## aqueous conversion of [Zr(C2H5NO2)(OH)2(H2O)4]²⁺ (distorted dodecahedral, singlet, ligand bound by 2 carboxyl O, protonated at amine N) to [Zr(C2H5NO2)(OH)2(H2O)3]²⁺ (octahedral, singlet, ligand bound by 1 carboxyl O, protonated at amine N), balanced by liquid water; ligand, in any protonation state: glycinate
r2SCAN-D4/SMD//B3LYP-D4 with no outer waters results
remark: not checked against measurements
ΔG°(25 °C): 7.0 kJ mol⁻¹

## aqueous conversion of [Ru(C2H3O2)(H2O)5]⁺ (octahedral, singlet, ligand bound by 1 carboxyl O) to [Ru(C2H3O2)(H2O)4]⁺ (octahedral, singlet, ligand bound by 2 carboxyl O), balanced by liquid water; ligand, in any protonation state: acetate
PBE0-D3(BJ)/SMD//B3LYP-D4 with no outer waters results
remark: not checked against measurements
ΔG°(25 °C): 15.2 kJ mol⁻¹

## the aqueous conversion of [Ca(HO2)(OH)(H2O)5] (distorted pentagonal bipyramidal, singlet, ligand bound by 1 OH, protonated at coordinated O) to [Ca(HO2)(OH)(H2O)4] (pentagonal bipyramidal, singlet, ligand bound by 1 O and 1 OH, protonated at coordinated O), balanced by liquid water; ligand, in any protonation state: peroxide
r2SCAN-D4/SMD//B3LYP-D4 with no outer waters results
remark: not checked against measurements
ΔG°(25 °C): 1.0 kJ mol⁻¹

## the aqueous conversion of [SbCl2(OH)(H2O)] (seesaw, singlet) to [SbCl2(OH)(H2O)2] (square pyramidal, singlet), balanced by liquid water
PBE0-D3(BJ)/SMD//B3LYP-D4 with no outer waters results
remark: not checked against measurements
ΔG°(25 °C): 9.1 kJ mol⁻¹

## aqueous conversion of [Fe(C2H3O3)(H2O)4]²⁺ (octahedral, sextet, ligand bound by 1 alcohol O and 1 carboxyl O, protonated at carboxyl O) to [Fe(C2H4O3)(OH)(H2O)4]²⁺ (octahedral, sextet, ligand bound by 1 carboxyl O, protonated at alcohol O and carboxyl O), balanced by liquid water; ligand, in any protonation state: glycolate
PBE0-D3(BJ)/SMD//B3LYP-D4 with no outer waters results
remark: not checked against measurements
ΔG°(25 °C): 13.2 kJ mol⁻¹

## the aqueous conversion of [LaF3(OH)(H2O)3]⁻ (distorted capped trigonal prismatic, singlet) to [LaF3(OH)]⁻ (tetrahedral, singlet), balanced by liquid water
r2SCAN-D4/SMD//B3LYP-D4 with no outer waters results
remark: not checked against measurements
ΔG°(25 °C): -7.3 kJ mol⁻¹

## aqueous conversion of [Cu(C2H7NO)(OH)(H2O)2]⁺ (square pyramidal, doublet, ligand bound by 1 alcohol OH and 1 amine N, protonated at coordinated alcohol O) to [Cu(C2H6NO)(H2O)2]⁺ (square planar, doublet, ligand bound by 1 alcohol O and 1 amine N), balanced by liquid water; ligand, in any protonation state: ethanolamine
r2SCAN-D4/SMD//B3LYP-D4 with no outer waters results
remark: not checked against measurements
ΔG°(25 °C): -3.8 kJ mol⁻¹

## aqueous conversion of [Ce(H2O)9]⁴⁺ (tricapped trigonal prismatic, singlet) to [Ce(H2O)8]⁴⁺ (square antiprismatic, singlet), liquid water as the balancing species
LC-ωPBE-D3(BJ)/SMD//B3LYP-D4 with no outer waters results
remark: not checked against measurements
ΔG°(25 °C): -2.1 kJ mol⁻¹

## change from [NbO(NH<sub>3</sub>)(OH)<sub>3</sub>(H<sub>2</sub>O)] (distorted octahedron, spin multiplicity 1) to [NbO(NH<sub>3</sub>)(OH)<sub>3</sub>] (trigonal bipyramid, spin multiplicity 1) in aqueous medium, liquid water as the balancing species
r2SCAN-D4/SMD//B3LYP-D4 with no outer waters results
remark: not checked against measurements
ΔG°(25 °C): 1.6 kJ mol⁻¹

## aqueous conversion of [Sr(C2O4)(H2O)6] (square antiprismatic, singlet, ligand bound by 2 carboxyl O) to [Sr(C2O4)(H2O)6] (capped octahedral, singlet, ligand bound by 1 carboxyl O), ligand, in any protonation state: oxalate
r2SCAN-D4/SMD//B3LYP-D4 with no outer waters results
remark: not checked against measurements
ΔG°(25 °C): 7.3 kJ mol⁻¹

## the aqueous conversion of [Ta(C2H6O7P2)(OH)3(H2O)] (octahedral, singlet, ligand bound by 2 phosphoryl O, protonated at alcohol O and phosphoryl O ×2) to [Ta(C2H6O7P2)(OH)3(H2O)2] (octahedral, singlet, ligand bound by 1 phosphoryl O, protonated at alcohol O and phosphoryl O ×2), balanced by liquid water; ligand, in any protonation state: 1-hydroxyethane-1,1-diphosphonate
ωB97M-V/SMD//B3LYP-D4 with no outer waters results
remark: not checked against measurements
ΔG°(25 °C): 27.9 kJ mol⁻¹

## aqueous conversion of [Zn(C2H3N4)(H2O)5]⁺ (octahedral, singlet, ligand bound by 1 ring N) to [Zn(C2H4N4)(OH)(H2O)2]⁺ (tetrahedral, singlet, ligand bound by 1 ring N, protonated at ring N), balanced by liquid water; ligand, in any protonation state: 3-amino-1,2,4-triazole
ωB97M-V/SMD//B3LYP-D4 with no outer waters results
remark: not checked against measurements
ΔG°(25 °C): -10.5 kJ mol⁻¹

## aqueous conversion of [Cu(C2H3N)(H2O)3]⁺ (distorted tetrahedral, singlet, ligand bound by 1 N) to [Cu(C2H3N)(H2O)]⁺ (linear, singlet, ligand bound by 1 N), balanced by liquid water; ligand, in any protonation state: acetonitrile
r2SCAN-D4/SMD//B3LYP-D4 with no outer waters results
remark: not checked against measurements
ΔG°(25 °C): 11.5 kJ mol⁻¹

## the aqueous conversion of [La(C2O4)(H2O)7]⁺ (capped square antiprismatic, singlet, ligand bound by 2 carboxyl O) to [La(C2O4)(H2O)8]⁺ (tricapped trigonal prismatic, singlet, ligand bound by 1 carboxyl O), balanced by liquid water; ligand, in any protonation state: oxalate
ωB97M-V/SMD//B3LYP-D4 with no outer waters results
remark: not checked against measurements
ΔG°(25 °C): 30.8 kJ mol⁻¹

## aqueous conversion of [TiCl2(H2O)4]²⁺ (octahedral, singlet) to [TiCl2(H2O)5]²⁺ (pentagonal bipyramidal, singlet), liquid water as the balancing species
PBE0-D3(BJ)/SMD//B3LYP-D4 with no outer waters results
remark: not checked against measurements
ΔG°(25 °C): 29.7 kJ mol⁻¹

## aqueous conversion of [Zn(C3H4N2)(OH)(H2O)3]⁺ (trigonal bipyramidal, singlet, ligand bound by 1 ring N, protonated at ring N) to [Zn(C3H4N2)(OH)(H2O)2]⁺ (tetrahedral, singlet, ligand bound by 1 ring N, protonated at ring N), balanced by liquid water; ligand, in any protonation state: pyrazole
LC-ωPBE-D3(BJ)/SMD//B3LYP-D4 with no outer waters results
remark: not checked against measurements
ΔG°(25 °C): -6.4 kJ mol⁻¹

## aqueous conversion of [Cu(C2H3O3)(H2O)4]⁺ (octahedral, doublet, ligand bound by 1 alcohol OH and 1 carboxyl O, protonated at coordinated alcohol O) to [Cu(C2H3O3)(H2O)5]⁺ (octahedral, doublet, ligand bound by 1 carboxyl O, protonated at alcohol O), balanced by liquid water; ligand, in any protonation state: glycolate
r2SCAN-D4/SMD//B3LYP-D4 with no outer waters results
remark: not checked against measurements
ΔG°(25 °C): -0.8 kJ mol⁻¹

## aqueous conversion of [Ce(C2H6O7P2)(H2O)7]²⁺ (tricapped trigonal prismatic, singlet, ligand bound by 2 phosphoryl O, protonated at alcohol O and phosphoryl O ×2) to [Ce(C2H7O7P2)(OH)(H2O)5]²⁺ (square antiprismatic, singlet, ligand bound by 2 phosphoryl O, protonated at alcohol O and phosphoryl O ×3), balanced by liquid water; ligand, in any protonation state: 1-hydroxyethane-1,1-diphosphonate
r2SCAN-D4/SMD//B3LYP-D4 with no outer waters results
remark: not checked against measurements
ΔG°(25 °C): 12.9 kJ mol⁻¹

## aqueous conversion of [Co(C2H4NO2)(OH)(H2O)3] (octahedral, quartet, ligand bound by 1 amine N and 1 carboxyl O) to [Co(C2H4NO2)(OH)(H2O)2] (trigonal bipyramidal, quartet, ligand bound by 1 amine N and 1 carboxyl O), balanced by liquid water; ligand, in any protonation state: glycinate
LC-ωPBE-D3(BJ)/SMD//B3LYP-D4 with no outer waters results
remark: not checked against measurements
ΔG°(25 °C): -6.8 kJ mol⁻¹

## the aqueous conversion of [Zr(C2O4)(H2O)6]²⁺ (dodecahedral, singlet, ligand bound by 2 carboxyl O) to [Zr(C2O4)(H2O)7]²⁺ (capped square antiprismatic, singlet, ligand bound by 2 carboxyl O), balanced by liquid water; ligand, in any protonation state: oxalate
PBE0-D3(BJ)/SMD//B3LYP-D4 with no outer waters results
remark: not checked against measurements
ΔG°(25 °C): 38.6 kJ mol⁻¹

## aqueous conversion of [Cu(NO3)(H2O)3] (tetrahedral, singlet, ligand bound by 1 O) to [Cu(NO3)(H2O)] (linear, singlet, ligand bound by 1 O), balanced by liquid water; ligand, in any protonation state: nitrate
PBE0-D3(BJ)/SMD//B3LYP-D4 with no outer waters results
remark: not checked against measurements
ΔG°(25 °C): -10.6 kJ mol⁻¹

## aqueous conversion of [Ge(C4H4O6)(OH)2(H2O)] (trigonal bipyramidal, singlet, ligand bound by 1 alcohol O and 1 carboxyl O, protonated at alcohol O and carboxyl O) to [Ge(C4H5O6)(OH)3] (tetrahedral, singlet, ligand bound by 1 alcohol O, protonated at alcohol O and carboxyl O ×2), balanced by liquid water; ligand, in any protonation state: L-tartrate
ωB97M-V/SMD//B3LYP-D4 with 12 explicit outer waters and a learned potential's vibrations results
remark: not checked against measurements; unsure by about 10 kJ/mol
ΔG°(25 °C): 31.0 kJ mol⁻¹

## aqueous conversion of [Mn(OH)2(H2O)3] (distorted trigonal bipyramidal, sextet) to [Mn(OH)2(H2O)2] (tetrahedral, sextet), liquid water as the balancing species
r2SCAN-D4/SMD//B3LYP-D4 with no outer waters results
remark: not checked against measurements
ΔG°(25 °C): 3.2 kJ mol⁻¹

## the aqueous conversion of [Al(HO2)(OH)(H2O)4]⁺ (octahedral, singlet, ligand bound by 1 O, protonated at O) to [Al(HO2)(OH)(H2O)3]⁺ (trigonal bipyramidal, singlet, ligand bound by 1 O, protonated at O), balanced by liquid water; ligand, in any protonation state: peroxide
PBE0-D3(BJ)/SMD//B3LYP-D4 with no outer waters results
remark: not checked against measurements
ΔG°(25 °C): 2.6 kJ mol⁻¹